{"compound": "ditantalum pentoxide", "space_group": "C2/m", "method": "PBEsol", "Hill shear modulus [GPa]": 24.42, "Young's modulus (Voigt–Reuss–Hill average) [GPa]": 65.29, "polycrystalline Poisson's ratio ν (Hill average)": 0.337, "polycrystalline longitudinal sound velocity [km/s]": 4.122, "speed of sound (shear waves, polycrystal) [km/s]": 2.043, "experimental value": "Ta2O5 (phase not stated): shear modulus 58 GPa (effective C44 of textured sputtered film, surface acoustic waves), Young's modulus 144 GPa (film, dual ion beam sputtered, after annealing), Poisson's ratio 0.29 (film), longitudinal speed of sound 4.8 km/s (textured polycrystalline sputtered film), transverse speed of sound 2.6 km/s (textured sputtered film, surface acoustic waves)"}
{"compound": "Ag2In2Se3Te", "space_group": "C2", "method": "PET-OMAD-S+D3(BJ) (machine-learned potential)", "Hill shear modulus [GPa]": 12.61, "Young's modulus (Voigt–Reuss–Hill average) [GPa]": 34.99, "polycrystalline Poisson's ratio ν (Hill average)": 0.387, "polycrystalline longitudinal sound velocity [km/s]": 3.357, "speed of sound (shear waves, polycrystal) [km/s]": 1.440, "θ_D^el [K]": 160.2}
{"compound": "Ag3Cu", "space_group": "Pmm2", "method": "PET-OMAD-S (machine-learned potential)", "Hill shear modulus [GPa]": 36.68, "Young's modulus (Voigt–Reuss–Hill average) [GPa]": 100.1, "polycrystalline Poisson's ratio ν (Hill average)": 0.364, "polycrystalline longitudinal sound velocity [km/s]": 4.061, "speed of sound (shear waves, polycrystal) [km/s]": 1.876, "θ_D^el [K]": 252.8}
{"compound": "Mg3Sc2Au2Zn", "space_group": "P-4m2", "method": "SevenNet-l3i5 (machine-learned potential)", "Hill shear modulus [GPa]": 18.48, "Young's modulus (Voigt–Reuss–Hill average) [GPa]": 51.24, "elastic stiffness constant C11 [GPa]": 112.0, "elastic stiffness constant C12 [GPa]": 42.85, "elastic stiffness constant C13 [GPa]": 71.99, "elastic stiffness constant C33 [GPa]": 80.83}
{"compound": "LaLi4In", "space_group": "Cmmm", "method": "PET-OMAD-S (machine-learned potential)", "Hill shear modulus [GPa]": 8.57, "Young's modulus (Voigt–Reuss–Hill average) [GPa]": 23.02, "polycrystalline Poisson's ratio ν (Hill average)": 0.343, "polycrystalline longitudinal sound velocity [km/s]": 3.191, "speed of sound (shear waves, polycrystal) [km/s]": 1.561, "θ_D^el [K]": 185.9}
{"compound": "Al3N2P", "space_group": "I-4m2", "method": "N12", "Hill shear modulus [GPa]": 72.53, "Young's modulus (Voigt–Reuss–Hill average) [GPa]": 188.2, "elastic stiffness constant C11 [GPa]": 286.7, "elastic stiffness constant C12 [GPa]": 70.16, "elastic stiffness constant C13 [GPa]": 133.3}
{"compound": "Nb4InC2Te", "space_group": "P-6m2", "method": "SevenNet-l3i5 (machine-learned potential)", "Hill shear modulus [GPa]": 50.02, "Young's modulus (Voigt–Reuss–Hill average) [GPa]": 133.6, "elastic stiffness constant C11 [GPa]": 195.8, "elastic stiffness constant C12 [GPa]": 97.83, "elastic stiffness constant C13 [GPa]": 98.47, "elastic stiffness constant C33 [GPa]": 245.7}
{"compound": "palladium ditelluride", "space_group": "P-3m1", "method": "PET-OMAD-S (machine-learned potential)", "Hill shear modulus [GPa]": 28.11, "Young's modulus (Voigt–Reuss–Hill average) [GPa]": 75.04, "elastic stiffness constant C11 [GPa]": 130.9, "elastic stiffness constant C12 [GPa]": 52.82, "elastic stiffness constant C13 [GPa]": 58.14, "elastic stiffness constant C33 [GPa]": 91.02}
{"compound": "Ba2Ni3", "space_group": "P-3m1", "method": "PBEsol", "Hill shear modulus [GPa]": 12.20, "Young's modulus (Voigt–Reuss–Hill average) [GPa]": 32.38, "elastic stiffness constant C11 [GPa]": 105.9, "elastic stiffness constant C12 [GPa]": 32.49, "elastic stiffness constant C13 [GPa]": 5.56, "elastic stiffness constant C33 [GPa]": 34.50}
{"compound": "MgZnPbSnS4", "space_group": "P2/m", "method": "MACE-MPA-0 (machine-learned potential)", "Hill shear modulus [GPa]": 23.37, "Young's modulus (Voigt–Reuss–Hill average) [GPa]": 62.69, "highest zone-center phonon frequency of the computed cell [cm^-1]": 255.8, "polycrystalline Poisson's ratio ν (Hill average)": 0.342, "polycrystalline longitudinal sound velocity [km/s]": 4.296, "speed of sound (shear waves, polycrystal) [km/s]": 2.108}
{"compound": "Rb2CaMgF6", "space_group": "Fm-3m", "method": "PBEsol", "Hill shear modulus [GPa]": 35.27, "Young's modulus (Voigt–Reuss–Hill average) [GPa]": 89.05, "elastic stiffness constant C11 [GPa]": 123.5, "elastic stiffness constant C12 [GPa]": 31.93, "elastic stiffness constant C44 [GPa]": 29.59}
{"compound": "ZrNb2Mo3", "space_group": "P4/mmm", "method": "PET-OMAD-S (machine-learned potential)", "Hill shear modulus [GPa]": 41.36, "Young's modulus (Voigt–Reuss–Hill average) [GPa]": 115.0, "elastic stiffness constant C11 [GPa]": 269.1, "elastic stiffness constant C12 [GPa]": 132.4, "elastic stiffness constant C13 [GPa]": 125.1, "elastic stiffness constant C33 [GPa]": 261.5}